Simulation summary

| compound | symmetry | system | theory | remark | result |
|---|---|---|---|---|---|
| one Ca atom on defect-free freestanding single-layer 1H-NbS2 | - | adsorption minimum, periodically repeated 48-atom sheet | rev-vdW-DF2 | - | WF, atom side 4.72 eV |
| N(CH3)3-covered Al/Ni-terminated NiAl(110) | - | lateral cell area: 0.94 nm² | rev-vdW-DF2 | - | Φ at 1.1 adsorbates per nm² 3.67 eV; adsorbate Bader charge, averaged over the adlayer, at 1.1 adsorbates/nm² -0.09 e; Φ at 2.1 adsorbates per nm² 2.97 eV; adsorbate Bader charge, averaged over the adlayer, at 2.1 adsorbates/nm² -0.11 e |
| molybdenum (Mo) | Im-3m, no. 229 | substrate-free layer, 0.67 nm thick, parallel to the (110) plane, 3 layers of atoms, upper face decorated with ordered hydrogen adatoms at an areal density of 7.1 nm⁻² | PBEsol on rescaled r2SCAN geometries | this method missed its lab check on elements' work functions | (Φ_top + Φ_bottom)/2 4.71 eV |
| AlF(ads) on Ir(211) | - | lateral cell area: 1.09 nm² | rev-vdW-DF2 | - | Φ at 16.4 adsorbates per nm² 4.53 eV; adsorbate Bader charge, averaged over the adlayer, at 16.4 adsorbates/nm² 1.32 e |
| NbP | I41md | free-standing 0.66 nm diameter [110] nanowire, 10 atoms per repeat, as Nb5P5 | PBEsol on rescaled r2SCAN geometries | this method missed its lab check on elements' work functions; partly reconstructed from the ideal cut | workfunction ϕ 4.41 eV |
| CN adlayer on Al-terminated RuAl(100) | - | lateral cell area: 1.07 nm² | rev-vdW-DF2 | - | Φ at 7.4 adsorbates per nm² 6.02 eV; adsorbate Bader charge, averaged over the adlayer, at 7.4 adsorbates/nm² -1.02 e |
| pseudomorphic Pt on TiN(111), with a full layer of O in the places of the next N | - | 1 monolayer | r2SCAN+rVV10 | an idealized termination | electronic work function (EWF) 5.54 eV; d_min(first layer–O_sub) 2.19 Å; q_Bader per atom (first layer) 0.13 e; unsigned Hirshfeld spin moment per atom in the outermost layer 0.84 μ_B; top-layer d-band center, εd − EF -1.84 eV |
| titanium aluminide (TiAl) | P4/mmm, no. 123 | unsupported nanowire of diameter 0.45 nm with its axis along [100], made, indices of the four-atom cell, 4 atoms per repeat, as Al2Ti2 | RPBE on rescaled r2SCAN geometries | this method missed its lab check on elements' work functions | workfunction ϕ 3.58 eV |
| tungsten disilicide (WSi2) | I4/mmm, no. 139 | unsupported nanowire of diameter 0.63 nm with its axis along [001], made, W6Si12 per period, 18 atoms in total | RPBE on rescaled r2SCAN geometries | this method missed its lab check on elements' work functions | workfunction ϕ 4.46 eV |
| single Cs atom on free-standing graphene with an O-doped divacancy (4 rim C atoms replaced by O) | - | adsorption minimum, periodically repeated 70-atom sheet | r2SCAN+rVV10 | - | WF, atom side 2.56 eV |
| an adlayer of CH3O on Al/Ir-terminated IrAl(110) | - | 1.02 nm² cell | rev-vdW-DF2 | - | Φ at 1.0 adsorbates per nm² 4.60 eV; adsorbate Bader charge, averaged over the adlayer, at 1.0 adsorbates/nm² -0.80 e; Φ at 2.9 adsorbates per nm² 3.58 eV; adsorbate Bader charge, averaged over the adlayer, at 2.9 adsorbates/nm² -0.82 e; Φ at 3.9 adsorbates per nm² 3.29 eV; adsorbate Bader charge, averaged over the adlayer, at 3.9 adsorbates/nm² -0.82 e |
| nickel disilicide (NiSi2) | Fm-3m, no. 225 | substrate-free layer, 0.62 nm thick, parallel to the (111) plane, 6 atomic planes, both surfaces ending in Si 0.78 Å above the adjacent Ni plane as cut, ordered O overlayer adsorbed on the upper surface at a coverage of 8 atoms nm⁻² | DFT-r2SCAN | this method missed its lab check on elements' work functions | (Φ_top + Φ_bottom)/2 5.45 eV |
| initially bare Cu(110), after adsorbing 11.2 F per nm² | - | 0.72 nm² cell | RPBE//r2SCAN+rVV10 | a rebuilt layer, which a real surface needn't reach; r2SCAN+rVV10 missed its lab check on level shifts | vacuum level relative to the Fermi level 5.60 eV; shift in work function (ΔΦ) caused by the surface modification 1.30 eV |
| PtAl | P2_13, no. 198 | substrate-free layer, 1.13 nm thick, parallel to the (111) plane, 16 atomic layers thick, inequivalent surfaces, Pt termination on top, cleaved 0.87 Å above the next Al plane | DFT-r2SCAN | this method missed its lab check on elements' work functions | (Φ_top + Φ_bottom)/2 4.73 eV |
| clean TiN (100) facet | - | full inhibitor layer of (dimethylamino)trimethylsilane (bound by SiMe3(NMe2) → SiC5H14N* + ½ H2), 1.78 nm² supercell, coverage of 2.2 molecules/nm² | r2SCAN+rVV10 | its electronic state is in doubt; this layer may not form | electronic work function (eWF) 2.71 eV |
| O/W(110) with 7.1 O atoms nm⁻² adsorbed on the originally clean surface | - | A = 0.85 nm² per surface cell | RPBE//r2SCAN+rVV10 | r2SCAN+rVV10 missed its lab check on level shifts | vacuum level relative to the Fermi level 4.85 eV; shift in work function (ΔΦ) caused by the surface modification 0.21 eV |